## Zr3Sn (space group Cmcm), (001) surface, 7.7 Å film
r2SCAN+SOC results
remark: doubtful: it includes the strain energy of another functional's geometry
surface energy: 1.57 J m-2